Q: What does PET-MAD-S 1.6 (machine-learned potential) give for the (100) surface plane of orthorhombic ordered AlP<sub>0.6</sub>As<sub>0.4</sub> (Imm2) (3.9 Å film)?
A: The surface energy σ is 0.73 J/m2.